Calculations on C on O's site next to Mg on Zr's site in monoclinic ZrO2 (P21/c) (charge +4, at a 3-fold site of O, C1 symmetry, local vibrational mode: the 3rd highest of 3, mostly of atoms other than the defect's C) with r2SCAN (remark: its lab check passed, but had no case like this) yield a harmonic vibrational frequency of 1088 cm⁻¹ and a harmonic vibrational wavenumber after ¹²C → ¹³C isotopic substitution of the defect's C of 1086 cm⁻¹. With PBEsol ΔSCF on r²SCAN+rVV10 geometries, we obtain for a Ru atom (bonded to 10 C) of intact adsorbed Ru(EtCp)2 on clean Ru(0001) surface (at a coverage of 0.99/nm²) (remark: not checked against measurements; at best metastable, as a reacted form is lower; a charge-transfer final state, so the main line may lie higher; less sure for a transition metal in a compound) a core-level Ru 3d5/2 binding-energy shift (relative to Ru bonded to 10 C in gaseous Ru(EtCp)2, after adding the adsorbate-free surface's work function) of 0.00 eV. Calculations on TiI4 adsorbed on methylated amorphous SiO2 (a model of SiOCH), with 2.8 Si-CH3 and 1.4 OH per nm² (1.45 nm² cell) with transition-state theory on optB88-vdW//r²SCAN+rVV10 (remark: not checked against measurements; one patch of a glass that a learned potential made; the slab may have a lower form) yield an activation energy for molecular desorption from the Arrhenius equation at 250 °C of 0.68 eV, a log10 of the first-order rate constant for molecular desorption in s⁻¹ at 150 °C of 9.2, a log10 of the first-order rate constant for molecular desorption in s⁻¹ at 250 °C of 10.8, a log10 of the first-order rate constant for molecular desorption in s⁻¹ at 350 °C of 11.8 and a log10 of the first-order rate constant for molecular desorption in s⁻¹ at 450 °C of 12.5. With r²SCAN on r²SCAN+rVV10 geometries, we obtain for an F atom (bonded to C; one of 3 alike) of intact adsorbed CF4 on clean α-Al$_2$O$_3$(0001) (at a coverage of 0.73/nm²) a Bader effective charge of fluorine in the ground state of -0.65 e, a net Bader charge of the core-ionized fluorine atom, core-hole charge included of 0.08 e and a number of electrons gained by the adsorbate on core-hole formation from Bader analysis, which overestimates the charge transfer of 0.06. Calculations on the reaction Co(CH2CHCH2)(CO)3(g) + 2 SiH3N(CH3)2(g) → CoSi2(s) + 2 CH3NCH2(g) + 3/2 C2H2(g) + 3 CO(g) + 5 H2(g) with r²SCAN+rVV10//rev-vdW-DF2 (remark: this method missed its lab check, putting depositions too far uphill) yield a ΔE$_{elec}$ of reaction of 7.80 eV, a reaction free energy at 200 °C with each gas at 1 bar of 1.54 eV, a reaction free energy at 300 °C with each gas at 1 bar of 0.44 eV and a reaction free energy at 400 °C with each gas at 1 bar of -0.67 eV. With optB88-vdW//rev-vdW-DF2, we obtain for the reaction N2* → 2 N* on Ir(111) precovered with 13.6 F per nm² (1.03 nm² cell) (remark: not checked against measurements) a ΔE of reaction with adsorbates at infinite separation of 2.85 eV. Calculations on one Ru adatom on surface-alloyed Mo(110) (top-layer atomic ratio Ru:Mo = 1:3) with r²SCAN+rVV10 (remark: the added element's arrangement is assumed) yield a minimum adatom–Mo distance at the TS of the lowest-barrier hop of 2.26 angstrom, a saddle-point height over the outermost atom of the clean surface, lowest-energy hopping path of 1.76 angstrom, a q$_{Bader}$(TS), lowest-barrier hop of -0.47 e and an adatom spin moment magnitude (Hirshfeld) at the lowest-barrier hopping saddle point of 0.49 Bohr magnetons. Calculations on polar Pca2₁ HfO$_2$ containing Sr on 3.12% of cation sites together with compensating O-site vacancies on 1.56% of O sites (-3% biaxial strain relative to the polar phase's (111) plane, lowest-energy orientation for this phase, one Hf$_{31}$SrO$_{63}$ SQS cell) with LDA (remark: not checked against measurements) yield a ΔE vs. polar Pca21 film of -0.3 meV per formula unit. Calculations on the gas-phase dissociative ionization e⁻ + GeH2(py) → GeH(py) + H⁺ + 2 e⁻ (py: pyridine) with r²SCAN-D4//ωB97X-D3(BJ) (remark: not checked against measurements) yield an E$_{th}$ (thermochemical, 0 K) of 16.29 eV. With optB88-vdW//rev-vdW-DF2, we obtain for I adlayer on the Rh(111) surface (slab area 1.01 × 10⁻¹⁴ cm² per cell) a mean energy of formation per adsorbate from I2(g) at 1.0 per nm² of -2.21 eV, a mean energy of formation per adsorbate from I2(g) at 2.0 per nm² of -2.20 eV, a mean energy of formation per adsorbate from I2(g) at 3.0 per nm² of -2.18 eV, a mean energy of formation per adsorbate from I2(g) at 4.0 per nm² of -2.17 eV, a mean energy of formation per adsorbate from I2(g) at 5.0 per nm² of -2.06 eV and a mean energy of formation per adsorbate from I2(g) at 6.0 per nm² of -1.92 eV. Calculations on the point defect C$_\text{i}$ in diamond cubic Si (Fd$\bar{3}$m, No. 227) (charge -1, spin 1/2, about Cs symmetry, nucleus: Si with 1 C at 1.81 Å and 3 Si at 2.32 to 2.44 Å, 2.71 Å from the atom with the most spin) with PBEsol on HSE06 geometries yield a net spin within the atom's Voronoi cell of 0.019 electrons. With r²SCAN+rVV10 with spin–orbit coupling, we obtain for Ni interstitial within a freestanding 2H-MoS$_2$ monolayer (remark: the same atoms are lower as another defect; such values missed their lab check) a transition level ε(+/0) measured from the VBM of 0.12 eV, a transition level ε(+/0) measured down from the CBM of 1.61 eV and an ε(+1/0) − E$_{vac}$ of -6.00 eV. Calculations on Si3N4 (P63/m) (β-Si3N4-type structure, in shear on (11-20) along [0001], other stresses relaxed) with r2SCAN yield an effective elastic constant of the slowest sound wave at shear strain γ = 26.2% of 33.9 GPa. Calculations on the formation of [Ga(C$_4$H$_5$NO$_4$)(H$_2$O)$_3$]⁺ from [Ga(H$_2$O)$_6$]³⁺ and C$_4$H$_5$NO$_4$²⁻ in aqueous solution with release of 3 H$_2$O (ligand, in any protonation state: iminodiacetate) with PBE0-D3(BJ)/SMD//B3LYP-D4 with 12 explicit outer waters (remark: the same calculation in ωB97M-V/SMD missed its lab check; the method's mean absolute error on like measurements is 2.2 log units; a structure keeps a stray imaginary mode) yield a common logarithm of the equilibrium binding constant at 25 °C of 20.1. Calculations on the gas-phase dissociative electron attachment e⁻ + MoCp(NO) → MoCp + NO⁻ with r²SCAN-D4//ωB97X-D3(BJ) (remark: not checked against measurements; a ground state's spin is unsure) yield an E$_{th}$ (thermochemical, 0 K) of 3.47 eV. With r²SCAN+rVV10, we obtain for the etch step *TiCl + *Cl → TiCl2(g) (the Ti is an adatom, and takes Cl from the terrace) on Ti(0001) with 3.4 Cl per nm² on its terrace (1.19 nm² cell) (remark: r2SCAN+rVV10's magnetism here may be an artefact) a Ti-Cl separation at the saddle point (bond formed in the reaction) of 3.11 angstrom, a Ti-Cl interatomic distance at the saddle point, shorter of two bonds the reaction breaks of 2.51 angstrom, a Ti-Cl distance at the transition state, a bond that the reaction breaks, longer of two of 2.60 angstrom and a lower bound for the TS imaginary mode (magnitude) of 65 cm⁻¹.